Calculated properties

formula  space group  system  measured  functional  remark  result
intermetallic Fe₇Ga  I4/mmm  -  -  GGA-PBEsol  -  density of states within about 0.2 eV of the Fermi level 1.028 states/eV per atom; spin polarisation near the Fermi level 0.60 %; shear modulus (Hill average) 83.44 GPa; Young's modulus (Hill average) 211.8 GPa; elastic constant C11 297.0 GPa; elastic constant C13 138.9 GPa
intermetallic MgZrZn  P4/nmm  -  -  SOGGA11  -  density of states within about 0.2 eV of the Fermi level 0.613 states/eV per atom
LaRhH6  R-3m  -  -  r²SCAN  -  lattice constant a 4.658 Å; lattice constant c 11.84 Å; density 5.548 g/cm³; mean distance to the nearest neighbour 1.755 Å
intermetallic Y₃TiCo₈  R3m  at a pressure of 5 GPa  -  OFR2  doubtful  spin polarisation near the Fermi level -40.37 %; largest spin moment on one atom 1.164 μB
SrCaCd4Al4N8  P1  -  -  SevenNet-0 (machine-learned potential)  without LO-TO splitting  highest zone-center phonon frequency 659 cm⁻¹
HgCd2SSe2  Cm  -  -  DD-RSH-CAM  -  computed band gap 1.3 eV
Bi₃As₅Te₆  Pm  -  -  HSE  -  computed band gap 0.0 eV
carbon disulfide  P4₂/mnm  at a pressure of 2 GPa  CS2 (Cmce) at ambient pressure: density = 1.554 g/cm³  r²SCAN+rVV10  -  lattice constant a 4.872 Å; lattice constant c 5.567 Å; density 1.913 g/cm³; mean distance to the nearest neighbour 1.549 Å
intermetallic MoPd₈  I4/mmm  +1.5% (001) biaxial strain  -  optB88-vdW  doubtful: the average over energy may be far from the value at the Fermi level itself, and can even change the other way  density of states within about 0.2 eV of the Fermi level 0.884 states/eV per atom
KLiSeO4  Imm2  Imm2 order  -  HSE  doubtful: a missing or small moment may come from starting with too little spin, or none  computed band gap 0.0 eV
intermetallic CoNi₂Li  P4/mmm  -  -  PET-OMat-S (machine-learned potential)  -  bulk modulus 96 GPa
hafnium titanium nickel silicide HfTiNi₂Si₂  R3m  -1.5% (0001) biaxial strain  -  GGA-PBEsol  -  volume 15 Å³ per atom
rubidium rhodium oxide Rb₃RhO₄  I4/mmm  -  -  AM05  -  computed band gap 0.0 eV
In2Ga3As2Sb3  R3m  on the lattice of In2Ga3P2Sb3  -  GGA-PBEsol  -  computed band gap 0.0 eV
Zn3Al2S5Se  R3  +3% biaxial strain in the (0001) plane  -  r²SCAN  -  computed smallest direct gap 2.633 eV
vanadium gallium silicide V₄GaSi  P4/mmm  -  -  PET-MAD-S 1.6 (machine-learned potential)  -  formation energy -0.3 eV per atom